First-principles data

| formula | space group | system | method | remark | result |
|---|---|---|---|---|---|
| regular Zn-O bond near the a-HfO2/a-InGaZnO4 interface | - | 0.4 Å into the amorphous HfO2 from interface 1, total charge 0, reaction: Zn-O + H2 → Zn-H + H-O | DFT-HSE06 | one path at one site in one model; the reactants have a lower arrangement; not checked against measurements | relative energy of the initial state (zero: separated neutral site and H2 gas molecule) 1.50 eV |
| GaAs (F-43m) with Te on 3.7% of the As sites (8.1×10²⁰ cm⁻³) | - | periodic array of neutral dopants, at the undoped r2SCAN lattice, no spin-orbit coupling | TASK on r²SCAN geometries | not checked against measurements | L-valley energy relative to the conduction band minimum in the undoped host 0.337 eV; doping-induced shift of the L valley relative to the conduction band edge -0.026 eV |
| bimolecular surface reaction of Al(CH3)3Cl and RuCl3 adsorbates to Al(CH3)2Cl and Ru(CH3)Cl3 adsorbates on the (0001) face of ruthenium | - | - | RPBE//rev-vdW-DF2 | this method puts whole depositions too far uphill; a bond is so stretched that an adsorbate may be little more than its pieces | reaction energy with each species adsorbed separately 0.11 eV |
| α-cristobalite SiO2(101) with 4.9 F per nm² | - | etch step (*O)3SiF + COF2(g) → (*O)2SiF2 + *OCOF (COF2 breaking the Si-O back bond), 1.63 nm² cell | transition-state theory on r²SCAN+rVV10 | this method missed its lab check on barriers | log10 of the forward rate per vacant site (s⁻¹) from the gas at a reactant partial pressure of 1 Torr and 25 °C -26.3; log10 of the forward rate per vacant site (s⁻¹) from the gas at a reactant partial pressure of 1 Torr and 250 °C -14.7; log10 of the forward rate per vacant site (s⁻¹) from the gas at a reactant partial pressure of 1 Torr and 600 °C -8.3; log10(k/s⁻¹) for barrier crossing from the adsorbed state at 25 °C -20.7; log10(k/s⁻¹) for barrier crossing from the adsorbed state at 250 °C -7.3; log10(k/s⁻¹) for barrier crossing from the adsorbed state at 600 °C -0.1 |
| isolated neutral Mn–Zn diatomic system | - | lowest-lying state found, central collision (b = 0), energy in the centre-of-mass frame | scalar-relativistic Hartree-Fock | not checked against measurements | minimum interatomic separation R_min in a collision at 1000 eV 0.528 angstrom; minimum interatomic separation R_min in a collision at 3000 eV 0.3743 angstrom |
| m-HfO2(-111) surface with mixed hydroxylation, 2.3 bridging and 2.3 terminal OH per nm² | - | reaction O-H* + O-Hf(C5H5)(NMe2)2* → (O)2Hf(C5H5)(NMe2)* + HNMe2 (later ligand exchange; following O-H* + HfCp(NMe2)3 → O-Hf(C5H5)(NMe2)2* + HNMe2; the grafted Hf is bonded to two O of the surface), surface supercell of 1.31 nm² | rev-vdW-DF2//r²SCAN+rVV10 | r2SCAN+rVV10 missed its lab check on barriers; a higher saddle may lie on the way | barrier height 0.79 eV; Eb,rev referenced to the adsorbed products 0.53 eV; overall reaction barrier, maximum energy rise from any state to a subsequent state, including product desorption 0.79 eV |
| product complex of the gas-phase silylation Pt(MeCp)(CH3)3 + SiH4 → Pt(SiH3)(CH3)3 + MeCpH | - | singlet; MeCpH: 1-methylcyclopentadiene | ωB97X-D3(BJ) | - | entropy relative to the separated reactants at 298 K and 1 bar -161.9 J/(mol K); r(C–Si) for the extra bond linking the two reactants 2.25 angstrom; Mayer bond index of the additional C–Si bond joining the two reactants 0.52; q_Hirshfeld (first reactant fragment) 0.01 e |
| scission of chemisorbed CH3NH2 into adsorbed CH2NH2 and adsorbed H on CsCl-type RuSi(110) with Ru/Si termination | - | - | rev-vdW-DF2 | - | dTS(C-H), breaking bond 1.61 angstrom; absolute value of the transition-state imaginary frequency, frozen slab 824 cm⁻¹; q_Bader(ads) at the TS -0.03 e; ZPE correction to Ea,fwd -0.16 eV |
| monoclinic P21/c HfO2 with 3.12% cation-site Mg doping and 1.56% of O sites vacant for charge compensation | - | epitaxially strained to the (001) plane of the polar phase at -2% biaxial strain, in its own lowest-energy orientation, single Hf31MgO63 SQS | DFT-PBEsol | not checked against measurements | mean static dielectric constant at fixed strain 17.1; zero-frequency out-of-plane permittivity, strain-clamped, with the long axis along the film normal and an in-plane twofold axis 14.8; mean optical dielectric constant 4.92; smallest principal component of the clamped static dielectric tensor 14.4; intermediate principal component of the static permittivity tensor (clamped) 18.0; largest principal static εr at constant strain 18.9 |
| aluminum nitride (AlN) | P6_3mc | P_N at the (11-20) prismatic stacking fault, displacement vector 1/2[1-101], charge state 0 | DFT-r2SCAN | not checked against measurements | segregation energy at the site closest to the fault plane (negative = bound) -0.561 eV |
| gallium phosphide (GaP) | - | molybdenum on the gallium site, defect conc. 1E20/cm3, q = +1, 2 unpaired e⁻, excl. free-carrier scattering | r²SCAN + T-matrix and Boltzmann transport | this method missed its lab check on dopants that give free carriers; the defect's scattering is probably a little low; leaves out scattering by the defect's spin or reorientation | average inverse relaxation time for phonon-defect scattering at 0.5 THz 0.0070 ns⁻¹; average inverse relaxation time for phonon-defect scattering at 1 THz 0.12 ns⁻¹; average inverse relaxation time for phonon-defect scattering at 1.5 THz 0.77 ns⁻¹; average inverse relaxation time for phonon-defect scattering at 2 THz 3.3 ns⁻¹; average inverse relaxation time for phonon-defect scattering at 3 THz 33 ns⁻¹ |
| gaseous Hf(NCO)4 | - | name: tetrakis(isocyanato)hafnium | r²SCAN-D4//ωB97X-D3(BJ) | not checked against measurements | vertical IE 10.09 eV; AIE 10.32 eV; EA_v 0.77 eV; adiabatic electron affinity Eea 1.20 eV; VDE (anion) 2.60 eV |